r2SCAN+rVV10 gives interstitial H at the coincidence interface of B20 CoSi(001) with two sheets of graphene (one solute atom per 0.77 nm², matched at 4:15 surface cells, rotated by 15°, graphene strained by 0.8% and -3%) (remark: not checked against measurements; an idealized interface, with no sites tried inside the graphene; may not be fully relaxed; the host has moments that may be an artifact; the interface was relaxed in a higher electronic state) an E_seg,FS (interstitial site in bulk CoSi, solute on the CoSi fracture surface, negative if favourable) of -1.29 eV.
DFT-r2SCAN gives boron interstitial at the coincident-site interface joining B20 CoSi(001) to the Ti-terminated TiN(111) face (one solute atom per 1.15 nm², matched at 6:15 surface cells, rotated by 0°, TiN strained by 1.5% and -2.4%) (remark: not checked against measurements; an idealized interface, with no sites tried inside the TiN; the host has moments that may be an artifact; the interface was relaxed in a higher electronic state; the conductor would break within itself first) a fracture-surface segregation energy of an interstitial solute relative to bulk CoSi, solute on the TiN side (negative if bound) of -2.25 eV.